Simulation summary

Hf3IrAl3Si2 [P-62m] by DFT-PBEsol (remark: without LO-TO splitting) => highest optical phonon frequency at Γ 411 1/cm
Zn6SSe5 [P3m1] by PET-OMat-S (machine-learned potential) (remark: without LO-TO splitting) => highest optical phonon frequency at Γ 303 1/cm
PtIn2 [Fm-3m] by DFT-HSE06 (remark: without LO-TO splitting) => highest optical phonon frequency at Γ 137 1/cm
YPSe4 [P-1], at 1.5 GPa by HSE06+D3 (remark: without LO-TO splitting) => highest optical phonon frequency at Γ 492 1/cm
AlB2P2As [I-4m2], ε_biax = +1.5% in the (100) plane by DFT-PBEsol (remark: without LO-TO splitting) => highest optical phonon frequency at Γ 679 1/cm
Ta2O5 [Cmmm], +3.6% shear strain between [100] and [010] by DFT-PBEsol (remark: without LO-TO splitting) => highest optical phonon frequency at Γ 849 1/cm
TaMn4Os [F-43m] by PET-OMat-S (machine-learned potential) (remark: without LO-TO splitting) => highest optical phonon frequency at Γ 273 1/cm
CaBi2O6 [P-31m] by DFT-r2SCAN (remark: without LO-TO splitting) => highest optical phonon frequency at Γ 578 1/cm
selenium monosulfide [P1], ε_biax = -1.5% in the (010) plane by rVV10 (remark: doubtful: it relaxed to a cell whose proportions differ from the given one's by over 8%; without LO-TO splitting) => highest optical phonon frequency at Γ 400 1/cm
Mg3RhCd2 [P4/mmm] by DFT (LDA) (remark: without LO-TO splitting) => highest optical phonon frequency at Γ 342 1/cm
Cd4HgS5 [I-4] by DFT-PBEsol (remark: without LO-TO splitting) => highest optical phonon frequency at Γ 289 1/cm
In5Al2P4As3 [R3m], ε_biax = +2.4% in the (0001) plane by DFT-r2SCAN (remark: without LO-TO splitting) => highest optical phonon frequency at Γ 431 1/cm